{"compound": "Na3MnRh2S6", "space_group": "C2/m", "method": "HSE06", "calculated min. direct gap [eV]": 1.07}